Calculated properties

Within r2SCAN+rVV10, a surface O atom (bonded to Si, and to Mg of the adsorbate; 0.8 Å below the adsorbate-free surface's top heavy atom) beside reacted MgCp2 (split into C5H5Mg (on O) and C5H5 (on Si)) on dehydrated amorphous SiO2 with strained, exposed Si sites and 1.4 free OH/nm² (coverage 0.69 per nm²) (remark: one small patch, and a learned potential made the glass; the surface is metastable, as it has a lower form; other products may be lower) is found to have a bond distance R(O–Si) of 1.58 Å and an oxygen–magnesium bond distance to the adsorbate of 1.83 Å.